DFT results

| Formula | Case | Theory | Remark | Result |
|---|---|---|---|---|
| an O vacancy holding one H in amorphous InGaZnO4 of low density (5.24 g/cm³) | charge -1, with H bonded to Zn at 1.65 Å, In at 2.08 Å, and 2.65 Å from the nearest O | r2SCAN meta-GGA | a learned potential made the glass; this method's wavenumbers just missed their lab check | frequency of the highest harmonic H mode 1376 cm^-1; Bader charge on H -0.45 e |
| the reaction TiBr4* + H* → TiBr3* + HBr* on Si-terminated C54-TiSi2(111) | - | rev-vdW-DF2 | - | r(Ti···Br) of the scissile bond in the transition structure 4.50 Å; TS Br···H distance (bond formation) 1.68 Å; magnitude of the TS imaginary frequency with the slab atoms held fixed 208 cm^-1; Bader charge on the adsorbate in the transition state (net) -0.38 e; zero-point energy contribution to the forward activation barrier -0.09 eV |
| elementary step AlCl3* + * → AlCl2* + Cl* on Mo(111) | - | r2SCAN+rVV10//rev-vdW-DF2 | this method puts whole depositions too far uphill | reaction energy at infinite separation of the adsorbed species -0.22 eV |
| solid Dy(iPr-guan)3 | molecular crystal, space group P-1, 2 formula units per primitive cell | r2SCAN-D4//rev-vdW-DF2 | the same calculation in rev-vdW-DF2 missed its lab check on differences between like compounds | vibrationless sublimation energy Δ_subE at 0 K 132.3 kJ/mol; molar enthalpy of sublimation at T = 298 K 129.0 kJ/mol; DFT-D4 dispersion term in the electronic sublimation energy 100.4 kJ/mol |
| adsorbed Si2H6 + adsorbed F → adsorbed SiH3SiH2 + adsorbed HF on Si-terminated TaSi2(10-12) | - | optB88-vdW//rev-vdW-DF2 | the same calculation in rev-vdW-DF2 missed its lab check; an adsorbate has partly split; a lower path, on which other bonds change too, may exist; a much lower path may exist | transition-state energy relative to the separately adsorbed reactants 2.09 eV |
| cleavage of chlorine from surface-bound SiCl2I, with SiClI and Cl both staying adsorbed, on Mo3Si(110) terminated by silicon | - | harmonic transition-state theory on rev-vdW-DF2 | this method missed its lab check on barriers | lg(k_fwd/s⁻¹) at 200 °C 9.2; lg(k_fwd/s⁻¹) at 300 °C 9.9; lg(k_fwd/s⁻¹) at 400 °C 10.3; log10 of the backward rate constant in site⁻¹ s⁻¹ at 300 °C and unit coverages 10.8 |
| gaseous NbClI4 | - | ωB97X-D3(BJ) | - | magnitude of the dipole moment 0.42 D |
| Si(100)-(2×1) surface with one NH2 and one H per dimer (all NH2 on the same side of the dimer row) | etch step (*Si)2(*SiH)Si(NH2) + H2O(g) → (*Si)2(*SiH)Si(OH) + NH3(g) (H2O replacing NH2), 1.18 nm² surface cell | r2SCAN+rVV10 | - | ZPE(TS) − ZPE(adsorbed reactant) 0.05 eV; transition-state ZPVE relative to that of the separated reactants 0.14 eV; zero-point energy term in the adsorption energy of the pre-reaction complex 0.09 eV; ZPE(separated products) − ZPE(separated reactants) 0.03 eV |